| Crystal | Symmetry | System | Functional | Result |
|---|---|---|---|---|
| ScW2Re2C4 | P3m1 | (01-14) surface | r²SCAN | surface energy 2.8 J/m² |
| Nb3N2 | C2/m | - | PBEsol | density 8.40 g/cm³; states at Fermi level 0.35 per eV per atom |